DFT-r2SCAN run on a-Fe56Co25B14Zr5 (remark: a learned potential made the glass) finished: density = 7.66 g/cm³
r2SCAN+rVV10 run on melt-quenched amorphous Si52N38O10 (density 2.454 g/cm³) (remark: a learned potential made the glass) finished: harmonic heat capacity (100 K) = 0.212 J/(g K), harmonic heat capacity (150 K) = 0.372 J/(g K), harmonic heat capacity (200 K) = 0.510 J/(g K), harmonic heat capacity (250 K) = 0.625 J/(g K), harmonic heat capacity (300 K) = 0.719 J/(g K), harmonic heat capacity (400 K) = 0.853 J/(g K)